With r2SCAN meta-GGA, we obtain for As2 O6 Sr1 [P-31m, trigonal] an average volume of strontium atoms by Bader partitioning of 17.4 Å3, an average volume of arsenic atoms by Bader partitioning of 5.9 Å3 and an average volume of oxygen atoms by Bader partitioning of 13.8 Å3.
With r2SCAN+rVV10, we obtain for RbNaBeCl4 [P21/m] an average volume of rubidium atoms by Bader partitioning of 27.7 Å3, an average volume of sodium atoms by Bader partitioning of 9.6 Å3, an average volume of beryllium atoms by Bader partitioning of 1.8 Å3 and an average volume of chlorine atoms by Bader partitioning of 32.8 Å3.